SrCaSeS3 (space group Aem2) was studied in r²SCAN, where its transverse speed of sound in a polycrystal equals 3.004 km/s and its elastic Debye temperature equals 347.0 K. KRb3Na2Ir2Br12 (space group Cm, No. 8) was studied in PET-MAD-S 1.6 (machine-learned potential), where its transverse speed of sound in a polycrystal equals 1.195 km/s and its elastic Debye temperature equals 123.4 K. LiCuAlGaSe4 (space group I-4, No. 82) was studied in r²SCAN, where its transverse speed of sound in a polycrystal equals 2.385 km/s and its elastic Debye temperature equals 281.7 K. Y2PtSi (space group Amm2, No. 38) was studied in PBEsol, where its transverse speed of sound in a polycrystal equals 2.330 km/s and its elastic Debye temperature equals 278.6 K.